(010) NiPd2Te6 surface (space group C2/m, monoclinic), 6.0 Å film
functional: r2SCAN meta-GGA
mean distance to the nearest neighbour: 2.548 Å
distance between the film's outermost nuclei: 4.166 Å
shortest distance between two atoms: 2.448 Å

NbRh (space group Pmma), (100) surface, 20.4 Å film
functional: r2SCAN meta-GGA
mean distance to the nearest neighbour: 2.692 Å
distance between the film's outermost nuclei: 18.41 Å
shortest distance between two atoms: 2.636 Å